First-principles data

1. Ni<sub>2</sub>MoO<sub>6</sub> (space group P-3): r2SCAN+U volume 13.0 A^3/atom
2. YScO<sub>2</sub> (10-14) surface (space group R-3m): DFT-r2SCAN workfunction 2.80 eV
3. NiAsO<sub>4</sub> (space group P2<sub>1</sub>/c): r2SCAN+U shear modulus μ 96 GPa, Young's modulus E 245 GPa
4. KNaRu<sub>2</sub>O<sub>6</sub> (space group P4/mmm): DFT-HSE06 calculated band gap 1.48 eV
5. Ag<sub>2</sub>CdSnTe<sub>4</sub> (space group P-42m): DFT-r2SCAN bulk elastic modulus 41 GPa
6. BaBeO<sub>2</sub> (space group Cmce): DFT-r2SCAN calculated band gap 4.57 eV
7. Mn<sub>3</sub>FeAl<sub>11</sub> (space group P1): DFT-r2SCAN largest site-resolved magnetic moment 2.55 Bohr magnetons, net magnetization 0.15 T, absolute spin polarisation at the Fermi level 24 %
8. LiMn4C3 (space group P4/mmm): DFT-r2SCAN volume 11.0 A^3/atom
9. Nb<sub>5</sub>Si<sub>2</sub> (space group P4<sub>2</sub>/nmc): DFT-r2SCAN volume 16.9 A^3/atom
10. CaMg<sub>2</sub>Te<sub>3</sub> (space group Cmc2<sub>1</sub>): DFT-r2SCAN ρ 3.54 g/cm^3, cohesive energy E<sub>c</sub> 3.31 eV per atom
11. NaBi<sub>2</sub>VO<sub>6</sub> (space group Cc): r2SCAN+rVV10 total magnetic moment per atom 0.00 μB per atom
12. TlFeO(CO3) (space group Pca21): DFT-HSE06 total magnetic moment per atom 0.00 μB per atom
13. GdB<sub>2</sub>C (space group Pmma): DFT-r2SCAN largest site-resolved magnetic moment 6.92 Bohr magnetons, net magnetization 0.00 T, absolute spin polarisation at the Fermi level 0.00 %, energy change from FM to the most stable non-FM ordering -11 meV per magnetic atom
14. HgZn2O3 (space group C2/c): DFT-r2SCAN volume 13.9 A^3/atom
15. Ag<sub>2</sub>MnSe<sub>3</sub>S (space group Pmn2<sub>1</sub>): r2SCAN+rVV10 largest site-resolved magnetic moment 4.12 Bohr magnetons, net magnetization 0.00 T, absolute spin polarisation at the Fermi level 0.00 %, energy change from FM to the most stable non-FM ordering -187 meV per magnetic atom
16. delafossite CuCoO2 (space group R-3m): DFT-HSE06 calculated band gap 2.44 eV
17. ordered Mn<sub>2</sub>Ga<sub>0.5</sub>Al<sub>2.5</sub> (space group C2/m): DFT-r2SCAN calculated band gap 0.00 eV
18. Y3VC2N2 (space group P63/mmc): DFT-r2SCAN shear modulus μ 127 GPa, Young's modulus E 307 GPa
19. Mn<sub>2</sub>BeC (space group R-3m): DFT-r2SCAN volume 10.1 A^3/atom
20. ZrMoO5 (space group P21/c): r2SCAN+rVV10 volume 13.7 A^3/atom
21. YAl<sub>3</sub>S<sub>6</sub> (space group P2): r2SCAN+rVV10 formation energy per atom -1.52 eV per atom
22. Mn3ZrS5 (space group C2/m): r2SCAN+rVV10 formation energy per atom -1.32 eV per atom
23. Ga<sub>2</sub>Si (space group P-1): DFT-r2SCAN volume 20.2 A^3/atom
24. vanadium monoxide (VO) (space group P6<sub>3</sub>/mmc): DFT-HSE06 formation energy per atom -2.20 eV per atom [experiment: VO (cubic, Fm-3m): formation enthalpy -432 kJ/mol]
25. zinc pyrovanadate (Zn<sub>2</sub>V<sub>2</sub>O<sub>7</sub>) (space group P-1): DFT-r2SCAN ρ 4.44 g/cm^3, cohesive energy E<sub>c</sub> 5.12 eV per atom
26. V<sub>2</sub>NiSb<sub>2</sub> (space group P-6m2): DFT-r2SCAN stabilization energy of the best altermagnetic state over the best non-altermagnetic state -41.6 meV per magnetic atom
27. YMgGaO<sub>4</sub> (space group P-1): DFT-r2SCAN formation energy per atom -2.98 eV per atom
28. K<sub>2</sub>Si<sub>2</sub>B<sub>6</sub>O (space group R-3m): DFT-r2SCAN formation energy per atom -0.49 eV per atom
29. MgB2C2 (space group Cmce): diffusion Monte Carlo on cohesion (with LDA's fixed nodes, against r2SCAN) DMC correction to the cohesive energy -0.10 eV per atom
30. Cr<sub>2</sub>GaN (space group P6<sub>3</sub>/mmc): DFT-PBEsol bulk elastic modulus 185 GPa
31. Ti<sub>3</sub>Cr<sub>3</sub>GaGe<sub>2</sub> (space group P-6): DFT-r2SCAN ρ 6.29 g/cm^3, energy above the lowest-energy combination of other phases 82 meV/atom, cohesive energy E<sub>c</sub> 4.27 eV per atom, DOS at the Fermi level 0.52 per eV per atom
32. AgCrVO4 (space group P-1): r2SCAN+U ρ 5.79 g/cm^3, energy above the lowest-energy combination of other phases 45 meV/atom